Computed values

Crystal & System & Method & Shortest O-Mo distance [Å] & Bader charge of the O solute [e] & Expansion normal to the boundary, relative to the clean one [Å] \\
\hline
bcc Mo Σ13(510)[001] symmetric tilt GB with O solute & at interstitial sites, 1.32 atoms nm⁻² of solute & DFT (r2SCAN) & 1.99 & -1.22 & 0.08 \\